DFT results

Mg₃HgS₂SeTe in Cm, no. 8
functional: HSE06
formation energy referenced to the Cm phases of Hg₄S₂SeTe and Mg₄S₂SeTe: 28.40 meV atom⁻¹